DFT results

A freestanding nanowire (growth direction [111], diameter 0.56 nm) of RuSi (space group Pm-3m, no. 221) (10 atoms/cell, cell formula Ru5Si5, 300 K, I ∥ wire axis) was studied in r2SCAN meta-GGA (remark: not checked against measurements; magnetic here, unlike the bulk, perhaps spuriously), where its ballistic conductance equals 1.57 G₀, its ballistic conductance per cross-sectional area equals 0.495 ×10¹⁵ S/m², its ratio to the bulk's ballistic conductance per area equals 1.14, its ratio to the bulk's conductivity (at the same constant relaxation time) equals 0.396 and its share of the ballistic conductance in the majority spin channel equals 68 %.
the gas-phase dissociative electron attachment e⁻ + GeMe(OH)3 → GeMe(OH)2⁻ + OH was studied in PBE0-D3(BJ)//ωB97X-D3(BJ) (remark: not checked against measurements), where its thermochemical threshold energy at 0 K equals 2.67 eV.
Within harmonic transition-state theory on RPBE//rev-vdW-DF2, the conversion of adsorbed CH2CCHC(CH2)O and adsorbed oxygen into adsorbed CH2C(O)CHCCH and adsorbed OH on Mo(110) (remark: a lower minimum lies just before the saddle) is found to have a log10 of the forward rate constant in s⁻¹ (200 °C, per site at unit coverages) of 0.4, a log10 of the forward rate constant in s⁻¹ (300 °C, per site at unit coverages) of 2.6 and a log10 of the forward rate constant in s⁻¹ (400 °C, per site at unit coverages) of 4.2.
A Ga atom (bonded to 5 O; 2.88 Å from the defect) at interstitial H (charge +1; as a hydroxyl; nearest metals Ga at 2.2 Å, Ga at 2.3 Å, Ga at 2.6 Å, Ga at 2.9 Å and Ga at 2.9 Å) in am-Ga2O3 was studied in LAK on r2SCAN geometries (remark: such values missed their lab check; a learned potential made the glass; includes a lasting rearrangement of the glass), where its quadrupole coupling C_Q of ⁷¹Ga equals -18.0 MHz.